[r2SCAN+rVV10 with independent particles and G0W0's gap, at 589 nm] Al2Ge5O13 (C2/c), gap: G0W0, wavelength: 589, thickness: 500: refractive index at 589 nm (for photon energies below the direct gap) = 1.85, birefringence Δn at 589 nm for a photon energy below the direct gap = 0.044
[r2SCAN with independent particles and HSE06's gap, at 589 nm] Y₂ThSiON₄ (I4/mcm, tetragonal), gap: HSE06, wavelength: 589, thickness: 500: refractive index at 589 nm (for photon energies below the direct gap) = 2.61, birefringence Δn at 589 nm for a photon energy below the direct gap = 0.011
[r2SCAN+U with independent particles and HSE06's gap, at 589 nm] Cs₃VMo₂(SO₄)₆ (P3̄, trigonal), gap: HSE06, wavelength: 589, thickness: 500: refractive index at 589 nm (for photon energies below the direct gap) = 1.70, birefringence Δn at 589 nm for a photon energy below the direct gap = 0.005
[r2SCAN with independent particles and HSE06's gap, at 589 nm] takedaite (Ca₃(BO₃)₂), gap: HSE06, wavelength: 589, thickness: 500: refractive index at 589 nm (for photon energies below the direct gap) = 1.73, birefringence Δn at 589 nm for a photon energy below the direct gap = 0.095
[r2SCAN with independent particles and HSE06's gap, at 589 nm] Zn₄TiGe₂SiN₈ (P2, monoclinic), gap: HSE06, wavelength: 589, thickness: 500: refractive index at 589 nm (for photon energies below the direct gap) = 2.40, birefringence Δn at 589 nm for a photon energy below the direct gap = 0.034
[r2SCAN with independent particles and HSE06's gap, at 589 nm] Ca₃WO₆ (calcium tungsten oxide) (R3, rhombohedral), gap: HSE06, wavelength: 589, thickness: 500: refractive index at 589 nm (for photon energies below the direct gap) = 2.01, birefringence Δn at 589 nm for a photon energy below the direct gap = 0.022
[r2SCAN+U with independent particles and HSE06's gap, at 589 nm] BaMg6Al6Ti2O20 (R-3), gap: HSE06, wavelength: 589, thickness: 500: refractive index at 589 nm (for photon energies below the direct gap) = 1.84, birefringence Δn at 589 nm for a photon energy below the direct gap = 0.038
[r2SCAN with independent particles and HSE06's gap, at 589 nm] NdTiSbO₆ (P1̄, triclinic), gap: HSE06, wavelength: 589, thickness: 500 (remark: 4f levels left out): refractive index at 589 nm (for photon energies below the direct gap) = 2.05, birefringence Δn at 589 nm for a photon energy below the direct gap = 0.096